Crystal & Symmetry & Case & Functional & Remark & Result \\
\hline
PbCo$_{2}$F$_{6}$ & P-31m, #162 & neutral Pb interstitial, 27-site supercell & HSE06 hybrid DFT & - & net spin moment of the cell 18 μB; largest spin moment on one atom 2.768 μB \\
zinc orthosilicate-II & - & As substituting for Zn, 1 in every 8 substituted & r2SCAN meta-GGA & doubtful: the cell isn't fully relaxed & net spin moment of the cell 1 μB; largest spin moment on one atom 0.258 μB \\
Ba$_{2}$UZnO$_{6}$ & Fm-3m, #225 & vanadium substituting for U, 1 in every 4 substituted & GAM & doubtful & net spin moment of the cell 0.999 μB \\
CsVI$_{3}$ & P6$_{3}$/mmc, #194 & neutral vanadium-site vacancy, 30-site supercell & r2SCAN+D3(BJ) & not the ground state & net spin moment of the cell 13 μB; largest spin moment on one atom 2.648 μB \\